r2SCAN+rVV10 with HSE06 band edges gives Th2N2Te(102) deposited on orthorhombic CsPbBr3(010) a valence offset (film less substrate) of 0.376 eV and a conduction offset (film less substrate) of 0.755 eV.